Simulation summary

cubic Ni₃CoSi₈ (#221) (-2.25% [110] uniaxial strain, lateral dimensions fixed) was studied in PBEsol, where its ρ(300 K) equals 8 uOhm cm. LaPt2Al2 (I4/mmm) was studied in PBEsol, where its electronic density of states near the Fermi level (within about 0.2 eV) equals 0.645 states/eV per atom, its Voigt–Reuss–Hill shear modulus equals 23.76 GPa, its Young's modulus (Voigt–Reuss–Hill average) equals 67.08 GPa, its single-crystal elastic constant C11 equals 153.1 GPa, its single-crystal elastic constant C12 equals 106.8 GPa and its single-crystal elastic constant C13 equals 113.5 GPa. rhombohedral Ga₂CuSc (#166) was studied in PBEsol, where its lowest optical phonon frequency at Γ (imaginary shown as negative) equals 102.0 cm-1, its e-ph resistivity at 300 K (I ∥ ab) equals 20.37 uOhm cm, its ρph(300 K) along c equals 24.54 uOhm cm, its e-ph coupling constant equals 0.436 and its mean free path of electrons at 300 K equals 6.291 nm. monoclinic Al₃GaAs₃Sb (#8) was studied in r²SCAN (remark: without LO-TO splitting), where its ω_max(Γ) equals 361 cm-1.